| compound | space group | system | theory | remark | result |
|---|---|---|---|---|---|
| CuAu-I ordered InGaAs₂ | - | vacancy–vacancy complex (V(As)–V(Ga)), In and Ga in alternate (001) planes (the real alloy is mostly random), charge 0, atom: As with 1 Ga at 2.43 Å and 2 In at 2.58 to 2.59 Å, 2.2 Å from the defect | PBEsol ΔSCF on r2SCAN geometries | such values missed their lab check; one k-point can split like atoms by about 0.3 eV | binding-energy shift of the As 3d photoemission peak from its position in the defect-free material -0.58 eV |
| rutile GeO₂ | - | As-for-Ge substitution (As(Ge)), charge -1, atom: As with 6 O at 2.02 to 2.03 Å, part of the defect | HSE06 ΔSCF on r2SCAN geometries | such values missed their lab check | ΔE_B(As 3d) relative to As_Ge (q = +1) -2.90 eV |
| AlAs | - | C-for-As substitution (C(As)), charge -1, atom: As with 4 Al at 2.45 to 2.53 Å, 3.9 Å from the defect | HSE06 ΔSCF on r2SCAN geometries | such values missed their lab check | binding-energy shift of the As 3d photoemission peak from its position in the defect-free material -0.36 eV |
| Si | - | As–vacancy complex (As(Si)–V(Si)), charge +1, atom: As with 3 Si at 2.41 Å, part of the defect | r2SCAN ΔSCF | such values missed their lab check; one k-point can split like atoms by about 0.3 eV | ΔE_B(As 3d) relative to As_Si (q = +1) -1.06 eV; As 3d initial-state CLS vs. As_Si (q = +1) -1.10 eV; final-state relaxation contribution to the As 3d BE shift (reference: As on the Si sublattice at charge +1) 0.04 eV |
| GaAs | - | Si–vacancy complex (Si(As)–V(As)), charge 0, atom: As with 4 Ga at 2.40 to 2.48 Å, 4.1 Å from the defect | r2SCAN ΔSCF | such values missed their lab check; one k-point can split like atoms by about 0.3 eV | binding-energy shift of the As 3d photoemission peak from its position in the defect-free material 0.19 eV; initial-state term of ΔE_B(As 3d) (defective minus perfect crystal) 0.21 eV; screening contribution to the As 3d binding-energy shift with respect to the pristine crystal -0.02 eV |
| α-quartz SiO2 | P3221 | As on Si's site next to Sn on Si's site, charge +1, atom: As with 4 O at 1.67 to 1.69 Å, part of the defect | PBEsol ΔSCF on r2SCAN geometries | such values missed their lab check | ΔE_B(As 3d) relative to As_Si (q = +1) -0.29 eV |
| Al2O3 on As-terminated In0.5Ga0.5As(001) | - | As atom (bonded to 1 H at 1.51 Å, 1 Al at 2.44 Å, 1 Ga at 2.53 Å and 1 In at 2.65 Å; bonded to the added H; 1.4 Å into the In0.5Ga0.5As from the interface) at a regular As-As bond with added H (charge +1; 1.4 Å into the In0.5Ga0.5As from the interface) in a stack | PBEsol ΔSCF on HSE06 geometries | atoms' shifts narrowly missed their lab check; one small model of the interface; the alloy is an ordered stand-in | As 3d core-level shift relative to the mean binding energy inside defect-free In₀.₅Ga₀.₅As 0.46 eV; initial-state contribution to the As 3d core-level shift relative to the mean line position inside defect-free In₀.₅Ga₀.₅As 0.11 eV; As 3d final-state shift vs. the average peak position in the interior of the pristine In₀.₅Ga₀.₅As 0.35 eV |
| In₀.₅Ga₀.₅P grown pseudomorphically on GaAs(001) | - | As atom (bonded to 4 Ga at 2.45 to 2.46 Å; 2.1 Å into the GaAs from the interface) in a stack | HSE06 ΔSCF | atoms' shifts narrowly missed their lab check; one small model of the interface; the alloy is an ordered stand-in | As 3d binding energy shift relative to the average inside the GaAs layer 0.00 eV |